freestanding ZrO2 membrane with (101) faces and 6 cation layers, derived from the tetragonal P42/nmc polymorph, indexed on a 3.6 × 3.6 × 5.2 Å cell, bare, doped with 1 Sn for Zr per 45 Å² cell, dopants in the outermost cation layer by r2SCAN+rVV10 (remark: not checked against measurements) → mean effective co-ordination number of tin 4.5, mean tin bond length ⟨d⟩ 2.050 angstrom, average Bader effective charge of Sn 2.45 e, average bond vector change in regions remote from the dopants 0.02 angstrom